| Crystal | Space group | Case | Theory | Ionization potential [eV] |
|---|---|---|---|---|
| Ca(H2PO4)2·H2O | P-1 | (-123) surface, ending in H over H (out of CaH4O5), O (out of HPO2), H2O (out of CaH4O5), O (out of PO2), PO (out of PO2), H, CaH2O4 (out of CaH4O5), HPO (out of HPO2), HPO2, CaH3O5 (out of CaH4O5) and PO2, from the bulk band edges | r2SCAN+rVV10 | 7.17 |
| gallium antimonate | Cmmm, no. 65 | (010) facet, top layer O, then GaSbO₂, from the bulk band edges | HSE | 9.07 |
| NiMgO₂ | P4/mmm, no. 123 | (210) facet, top layer NiO, then MgO, from the bulk band edges | r2SCAN+U | 5.65 |
| Ga₂MnMgO₆ | R3, no. 146 | (112̄0) facet, top layer O, then O and O, from the bulk band edges | r2SCAN+U | 7.61 |
| YSbF₈ | P2₁/m, no. 11 | (100) facet, top layer F, then a half layer of F and Sb, from the bulk band edges | r²SCAN | 10.12 |
| TiCaTeO₆ | P312, no. 149 | (112̄0) facet, top layer 2 O, then O, from the bulk band edges | HSE | 8.78 |
| NaMnC₃N₃ | R3̄, no. 148 | (011̄2) facet, top layer N, then NaC, from the bulk band edges | HSE | 6.57 |
| CaFe₂P₄O₁₄ | P1̄, no. 2 | (112) facet, top layer O, then O and O, from the bulk band edges | r2SCAN+U | 9.11 |